Within PET-MAD-S 1.6 (machine-learned potential), vanadium sesquioxide (space group R-3m) (+0.8% (0001) biaxial strain) is found to have an energy relative to the unstrained structure of 2.207 meV atom⁻¹ and a mean in-plane stress (negative in compression) of 2.520 GPa.

Within LAK, Rh3Si2 (space group P-3m1) (-1% (0001) biaxial strain) is found to have a theoretical energy band gap of 0.00 eV.

Within SCAN, HfNb3O8 (space group Immm) (at 3 GPa) is found to have a density of states within about 0.4 eV of the Fermi energy of 0.411 states/eV per atom.

AgCl2Na (space group P4/mmm) was studied in GGA-PBE, where its average electron effective mass equals 0.31 m0.

CoMgO2 (space group R3m) was studied in rigid-ion Morse (force field) (remark: not the ground state), where its bulk modulus equals 120 GPa.

Cd2Mg3S8Zn3 (space group Cmm2) was studied in PBE0@PBE, where its theoretical energy band gap equals 3.98 eV.

AlGa3In4N8 (space group Pm) ([001]–[010] shear strain: +4.5%) was studied in GFN1-xTB (tight binding), where its energy relative to the unstrained structure equals 2.759 meV atom⁻¹ and its shear stress equals 1.318 GPa.

B20 cobalt monosilicide was studied in GFN1-xTB (tight binding), where its cell volume per atom equals 11.5 Å³/atom.

Cd2MgSeTe2 (space group P3m1) (+1% (0001) biaxial strain) was studied in SevenNet-l3i5+D3(BJ) (machine-learned potential), where its energy relative to the unstrained structure equals 1.353 meV atom⁻¹ and its mean in-plane stress (negative in compression) equals 0.672 GPa.

Within GGA-PBEsol, La8O8STe3 (space group P4/mmm) is found to have a theoretical energy band gap of 1.94 eV.

Cd2MgTe3 (space group P3m1) was studied in HSE06@PBE, where its theoretical minimum direct band gap equals 1.671 eV.

Within LDA, ordered AlP0.5As0.5 (space group R3m) (+3% (0001) biaxial strain) is found to have a theoretical energy band gap of 1.31 eV.

Within PBEsol+D3(BJ), CdIn4MgO8 (space group F-43m) is found to have a theoretical minimum direct band gap of 1.294 eV.

Cu3Ga (space group Pm-3m) was studied in LDA, where its theoretical energy band gap equals 0.00 eV.

Within PET-OMat-S (machine-learned potential), Na2PbCuBr6 (space group Fm-3m) is found to have an E_form of -0.96 eV atom⁻¹.

Within GGA-PBEsol, Ba2S6SiV (space group P-3m1) (in the Ba2TiVS6 lattice) is found to have an average distance from each atom to its closest neighbor of 2.516 Å and an average Si-site bond length (6 nearest neighbors) of 2.304 Å.

Within SCAN, AlB3N2As2 (space group R3m) is found to have a density of states within about 0.2 eV of the Fermi energy of 0.056 states/eV per atom.

A 2D sheet of HSi3 was studied in HSE06, where its theoretical minimum direct band gap equals 2.225 eV.

MoSi4Ti3 (space group Pmmm) was studied in TPSS, where its E_form equals -0.49 eV atom⁻¹.

Within GGA-PBEsol, Li7NbO6 (space group R3) (+2% (10-10) biaxial strain) (remark: doubtful) is found to have an average electron effective mass of 2.57 m0.

Within GGA-PBE, MoN7W6 (space group Cm) (under uniaxial strain of +1% in the [010] direction, other dimensions fixed) is found to have a density of states within about 0.4 eV of the Fermi energy of 0.537 states/eV per atom, an energy relative to the unstrained structure of 1.986 meV atom⁻¹ and an applied uniaxial stress (σ > 0 for tension) of 6.075 GPa.

Within GGA-PBEsol, SbB2N3 (space group Cmc21) is found to have an E_form of -0.45 eV atom⁻¹.

AlCu2InSe4 (space group P-3m1) was studied in GGA-PBE, where its E_form equals -0.36 eV atom⁻¹.

Within PET-OMat-S (machine-learned potential), Hg2Be3S2Se3 (space group R3m) (remark: without LO-TO splitting) is found to have a highest Γ-point phonon frequency of 584 cm^-1.